GaN, zinc dopant on a gallium site adjacent to a fluorine dopant on a nitrogen site, charge 0, spin 1/2, about C1 symmetry, nucleus: Ga with 3 N at 1.95 to 1.96 Å, with the most spin
functional: HSE
remark: this charge is never the stable one
nuclear quadrupole coupling constant (NQCC) of gallium-69: 24.9 MHz
quadrupole asymmetry parameter: 0.14
spin-up minus spin-down electron count in the atom's Voronoi cell: 0.385 electrons
Ns↑ − Ns↓ in the atom's PAW sphere: 0.111 electrons
p-projected spin magnetization within the atom's PAW sphere: 0.139 electrons
d-orbital spin population in the atom's PAW sphere: 0.003 electrons